Simulation summary

GGA-PBEsol run on SrIr4B4 (P42/n) finished: B p partial density of states at the Fermi level = 0.0878 per eV per atom of any kind
r²SCAN run on Ta4BeB3 (No. 25) finished: B p partial density of states at the Fermi level = 0.0148 per eV per atom of any kind